First-principles data

- cubic diamond (C), defect pair of Sn at a substitutional site and N at a substitutional site (Sn_C–N_C), spin-1/2 center with charge 0, near-Cs symmetry: r2SCAN on HSE06 geometries total spin population on the C atoms 0.81 electrons, total spin population on the N atoms 0.18 electrons, total spin population on the Sn atoms 0.00 electrons
- 4H-SiC (space group P6_3mc, No. 186), Ru incorporated on the Si sublattice (Ru_Si), 4H, charge state -1, S = 1/2, hexagonal Si site, approximately Cs symmetry: PBEsol on HSE06 geometries total spin population on the C atoms 0.36 electrons, total spin population on the Ru atoms 0.34 electrons, total spin population on the Si atoms 0.30 electrons